Simulation summary

Na₃LiI₄ (Pm3̄m, cubic) | rSCAN (remark: doubtful: it includes the strain energy of another functional's geometry) | ΔE_mix vs. Fm3̄m NaI and Fm3̄m LiI: 12.92 meV per atom